Formula, Theory, net spin moment [μB/atom]
olivine-type SnMg2S4, HSE06, 0.0